Simulation summary

At the AM05 level, KLiTa2O6 [R32] shows a calculated VBM–CBM gap of 2.54 eV.
According to GFN1-xTB (tight binding), Ge3Si5C4 [P3m1] has a lowest optical phonon frequency at Γ (imaginary shown as negative) of -483.1 cm^-1.
At the GGA-PBEsol level, La2ScTiO6 [Pm] (in the unit cell of La2LuScO6) shows an average DOS within approximately ±0.2 eV of the Fermi level of 0.309 states/eV per atom, a spin polarization near the Fermi level of 88.14 % and a largest local magnetic moment (spin contribution) of 0.663 μB.
According to GGA-PBE, Ni2InSb [Pmn21] (uniaxial strain ε = +1% along [100]) has a mean atomic volume of 17.1 A^3/atom.